At the r²SCAN level, cubic nickel gold telluride (NiAuTe) in F-43m (in the unit cell of NiCuTe) shows a lowest optical phonon at the zone centre (negative if imaginary) of 138.3 cm⁻¹.
According to rSCAN, cubic ZrPtNi4 intermetallic in F-43m (at p = 5 GPa) has a density of states within about 0.2 eV of the Fermi level of 0.923 states/eV per atom.
At the HISS level, cubic chromium germanide (CrGe) in P213 (+1% isotropic strain within the (001) plane) (remark: doubtful) shows a volume of 17 Å³/atom.
At the PBEsol level, monoclinic AgAu2Cu2 intermetallic in C2/m shows a formation energy of 0.0 eV/atom.
At the LDA (VWN) level, rhombohedral barium palladium hydride (BaPdH6) in R-3m shows a hole mass (harmonic mean over directions) of 0.482 m_e.
According to PBEsol, tetragonal zinc titanium nitride (ZnTiN2) in I-42d has a volume of 12 Å³/atom.
At the MACE-MPA-0 (machine-learned potential) level, A15 AsV3 in Pm-3n shows a lowest optical phonon at the zone centre (negative if imaginary) of 80.81 cm⁻¹.
According to LDA, monoclinic Ge3O8Zn2 in C2/m (remark: doubtful) has a hole mass (harmonic mean over directions) of 1.555 m_e.
According to HISS, tetragonal La3RuZn2 intermetallic in P4/mmm (-2.4% isotropic strain within the (001) plane) has a lowest optical phonon at the zone centre (negative if imaginary) of 55.17 cm⁻¹.
According to PBEsol, tetragonal Cu2S4SiSr in I-42m has a static dielectric constant of 11.
At the WC level, delta-NW shows a density of states within about 0.2 eV of the Fermi level of 0.504 states/eV per atom and a mean Fermi velocity of 7.227 10⁵ m/s.
According to r²SCAN, monoclinic tungsten phosphide (WP2) in C2/m (shear strain of +3.6% between the [100] and [010] directions) has a density of states within about 0.2 eV of the Fermi level of 0.267 states/eV per atom, a Drude plasma energy (mean over directions) of 2.846 eV, a resistivity times mean free path, ρλ (mean over directions) of 28.15 10⁻¹⁶ Ω m², an energy relative to the unstrained cell of 7.245 meV/atom and a shear stress of 4.396 GPa.
According to LDA, CuAlSnSe4 in I-4 (+1% biaxial strain in the (001) plane) has a computed band gap of 0.4 eV. Measurements on unstrained CuAlSnSe4 (tetragonal) find a band gap of 1.9 eV.
According to HSEsol, Pb4SiGe3 in R3m has a density of states within about 0.2 eV of the Fermi level of 0.283 states/eV per atom.
At the PET-OMat-S (machine-learned potential) level, orthorhombic zirconium niobium nitride (ZrNbN2) in Pmma shows a shear modulus (Hill average) of 136.6 GPa, a Young's modulus (Hill average) of 349.9 GPa, a Poisson's ratio (Hill average) of 0.280, a longitudinal speed of sound in a polycrystal of 7.647 km/s, a transverse speed of sound in a polycrystal of 4.226 km/s and an elastic Debye temperature of 620.9 K.
According to PET-OMAD-S (machine-learned potential), cubic cesium indium hydride (CsInH4) in F-43m (remark: without LO-TO splitting) has a highest zone-center phonon frequency of 1636 cm-1.
According to vdW-DF3-opt1, TlBiTe2 in R3m has a formation energy of -0.3 eV/atom.
According to PBEsol, monoclinic Al3In4P6Sb in Cm has a formation energy of -0.3 eV/atom.
According to MS-B86bl, tetragonal BaAg2AuZn intermetallic in I4mm has a density of states within about 0.2 eV of the Fermi level of 0.401 states/eV per atom.
According to vdW-DF-cx, trigonal tungsten molybdenum oxide (WMo2O8) in P-3m1 (+3% isotropic strain within the (0001) plane) (remark: doubtful: it relaxed to a cell whose proportions differ from the given one's by over 8%) has a volume of 13 Å³/atom.
According to r²SCAN, CsK5Bi2 in P3m1 has a formation energy of -0.5 eV/atom.
At the r²SCAN level, monoclinic BiCaClS2 in C2/m shows a mean electron effective mass of 0.41 m_e.
According to HSE06, monoclinic GeLi2S2Se2Sr in C2 (+2% isotropic strain within the (001) plane) has a computed smallest direct gap of 2.610 eV.
At the SevenNet-0 (machine-learned potential) level, hexagonal lutetium scandium nitride (LuSc3N4) in P-6m2 (remark: without LO-TO splitting) shows a highest zone-center phonon frequency of 603 cm-1.